| compound | case | method | remark | C-O bond length in the transition state (breaking bond) [Å] | rigid-slab imaginary frequency at the first-order saddle point, given as a positive number [cm-1] | Bader charge on the adsorbate in the transition state (net) [e] | zero-point vibrational energy correction to the forward reaction barrier [eV] |
|---|---|---|---|---|---|---|---|
| HCOOH* dissociation into HCO* and OH* on Rh(211) with 2.8 preadsorbed CH2CHCH2 per nm² | 1.07 nm² cell | rev-vdW-DF2 | the layer rearranges into a higher form than its reference, and a lower one may exist | 1.98 | 261 | -0.65 | -0.05 |
| reaction HCOOH* → HCO* + OH* on Ir(111) precovered with 1.9 acac per nm² | 1.61 nm² cell, acac: acetylacetonate | rev-vdW-DF2 | - | 1.95 | 247 | -0.60 | -0.03 |